DFT results

| Crystal | Symmetry | System | Functional | Remark | Mean electron mass [m_e] |
|---|---|---|---|---|---|
| YTiTaO6 | P-31c, no. 163 | - | r²SCAN | doubtful | 2.06 |
| Ga4Al3P4As3 | Imm2 | - | HSE | - | 0.37 |
| Rb2MgCdF6 | Fm-3m | - | WC | - | 0.52 |
| Ba2Zn2PBiO | Cm, no. 8 | - | HSE | - | 0.26 |
| PbGeTeO6 | P-6c2, no. 188 | - | DFT-LDA | - | 0.39 |
| Ta3N5 | Cmcm | +2.25% shear strain between [001] and [010] | DFT-LDA | - | 0.38 |
| HgMg2S2Se | R3m, no. 160 | - | r²SCAN | - | 0.16 |
| HgMg2SeTe2 | C222 | - | r2SCAN+SOC | - | 0.10 |